When Ga at the Zn position in Pd4Sc2YZn (space group R-3m, No. 166) (substitution level 1/4) is calculated with r²SCAN+rVV10, the substitution energy is -0.3 eV.

When As at the Si position in Al3FeLa3Si2 (space group P31m, No. 157) (substitution level 1/6) is calculated with DFT (r2SCAN), the substitution energy is -1.5 eV.

When Ti at the Ta position in Au4Ta (space group I4/mmm, No. 139) (substitution level 1/5) is calculated with hybrid DFT (HSE06), the substitution energy is -0.6 eV.

When Bi at the Ge position (site 3 of 6) in Ge3SiSn2 (space group P1, No. 1) (substitution level 1/12) is calculated with SevenNet-0 (machine-learned potential), the substitution energy is 0.6 eV.

We ran hybrid DFT (HSE06) on Ga at the Al position in Al2B2Ru3 (space group Cmmm, No. 65) (substitution level 1/10) and found that its substitution energy is 1.0 eV.

We ran DFT (r2SCAN) on Si at the Ga position in Al3GaN4 (space group P2_1, No. 4) (substitution level 1/4) and found that its substitution energy is 1.6 eV.

When Ca at the La position (12-fold site) in BiCu2La5 (space group I4/mcm, No. 140) (substitution level 1/20) is calculated with hybrid DFT (HSE06) (remark: doubtful: the cells may differ in a second way, such as a distortion that only some of them made, so their differences needn't come from the stated change), the substitution energy is 0.1 eV.

We ran DFT (r2SCAN) on Sc at the Cr position in rock-salt chromium(III) nitride (space group Fm-3m, No. 225) (substitution level 1/16) (remark: not the ground state) and found that its substitution energy is -3.1 eV.

We ran MS-PBEl on W at the Ta position (site 1 of 2) in IrTa (space group Pmma, No. 51) (substitution level 1/12) (remark: doubtful: it includes the strain energy of another functional's geometry) and found that its substitution energy is 0.6 eV.

When Ag substituting for Sb in Sb2Se2Te (space group R-3m) (1 in 14) is calculated with DFT (LDA) (remark: doubtful: it includes the strain energy of another functional's geometry), the substitution energy is 0.8 eV.

When Sn at the Se position (site 1 of 4) in tantalum(IV) selenide (space group P-6m2, No. 187) (substitution level 1/32) is calculated with r²SCAN+D3(BJ) (remark: doubtful: the cells may differ in a second way, such as a distortion that only some of them made, so their differences needn't come from the stated change), the substitution energy is 2.1 eV.

When Cl at the F position (site 2 of 6) in Ba2F6OTi (space group Cc, No. 9) (substitution level 1/24) is calculated with PET-MAD-S 1.6 (machine-learned potential), the substitution energy is 2.8 eV.

We ran hybrid DFT (HSE06) on Sn at the Sb position in GaHf5Sb3 (space group P6_3/mcm, No. 193) (substitution level 1/12) and found that its substitution energy is 0.1 eV.

We ran DFT (r2SCAN) on Mn substituting for Pt in A15 Nb3Pt (space group Pm-3n) (1 in 8) and found that its substitution energy is 1.7 eV.

We ran DFT-PBEsol on Cl at the Se position (site 2 of 2) in Ba5SSe4 (space group Immm, No. 71) (substitution level 1/20) and found that its substitution energy is -0.3 eV.

When Ni at the Pd position (site 2 of 3) in Ba2Pd4Sb3Sn (space group C222, No. 21) (substitution level 1/12) is calculated with DFT (LDA) (remark: doubtful: it includes the strain energy of another functional's geometry), the substitution energy is 0.7 eV.

We ran N12 on Sn at the In position (next to 3 P and 1 Sb) in GaIn2P2Sb (space group Cm, No. 8) (substitution level 1/12) (remark: doubtful) and found that its substitution energy is 0.8 eV.

We ran hybrid DFT (HSE06) on Si substituting for Sb (site 1 of 2) in FrRbSb3 (space group Fmmm) (1 in 18) and found that its substitution energy is 1.1 eV.

We ran DFT (r2SCAN) on Zn at the Pd position in delta-Al3Pd2 (substitution level 1/18) and found that its substitution energy is 1.8 eV.

We ran r²SCAN+rVV10 on Mg at the Ta position in CuAl2-type NiTa2 (substitution level 1/16) and found that its substitution energy is 1.4 eV.

We ran PET-MAD-S 1.6 (machine-learned potential) on Br at the P position in molybdenum monophosphide (space group P3m1, No. 156) (substitution level 1/18) and found that its substitution energy is 3.6 eV.

We ran hybrid DFT (HSE06) on Si at the Ge position in AuCaGeY (space group F-43m, No. 216) (substitution level 1/8) and found that its substitution energy is 0.5 eV.

We ran hybrid DFT (HSE06) on Y substituting for Ba in Ba2SrMgO (space group P4/mmm) (1 in 12) and found that its substitution energy is -0.4 eV.

When Ga at the Al position in AlCrFeW (space group F-43m, No. 216) (substitution level 1/8) is calculated with r²SCAN+rVV10 (remark: doubtful: the cells may be in different spin or electronic states, so their differences needn't come from the stated change), the substitution energy is 0.4 eV.

We ran rev-vdW-DF2 on Li substituting for Hg (site 2 of 2) in SnHg3Se4 (space group I-42m) (1 in 12) (remark: doubtful: it includes the strain energy of another functional's geometry) and found that its substitution energy is -1.9 eV.

When Zn at the Al position in AlBaPdSr (space group R3m, No. 160) (substitution level 1/7) is calculated with hybrid DFT (HSE06), the substitution energy is 0.0 eV.

When Bi at the Te position in Ga2Se2Te (space group I4_1md, No. 109) (substitution level 1/6) is calculated with SCAN+rVV10 (remark: doubtful: it includes the strain energy of another functional's geometry), the substitution energy is 1.4 eV.

When Se at the O position in tetragonal spinel Cu2GeO4 (substitution level 1/16) is calculated with BEEF-vdW (remark: doubtful: it includes the strain energy of another functional's geometry), the substitution energy is 2.8 eV.

When Pt substituting for Ni in HfNiSi2 (space group P4/nmm) (1 in 8) is calculated with hybrid DFT (HSE06), the substitution energy is -0.3 eV.

When S at the O position (4-fold site) in mercuric tungstate (space group C2/c, No. 15) (substitution level 1/16) is calculated with DFT-PBEsol, the substitution energy is 2.4 eV.

We ran DFT-PBEsol on Mo at the Zn position (site 3 of 3) in alpha-trizinc diphosphide (substitution level 1/24) and found that its substitution energy is 1.8 eV.

When Cl at the Se position (site 1 of 2) in S4Se2Sn3 (space group P3m1, No. 156) (substitution level 1/14) is calculated with r²SCAN+D3(BJ) (remark: doubtful), the substitution energy is -0.8 eV.